Calculated properties

otherwise H-covered Si(001)-2×1 with rebonded SB steps, reaction SiCl2(g) → SiCl2* (addition to dangling bonds; the Si atom bridges the two sites) at two neighbouring rebonded atoms at a step's foot (bare Si and bare Si), 4.73 nm² cell by ωB97M-V//r²SCAN+rVV10 (remark: not checked against measurements; one of the step's bonds has already formed) -> adsorption energy before reaction (negative if bound) -1.66 eV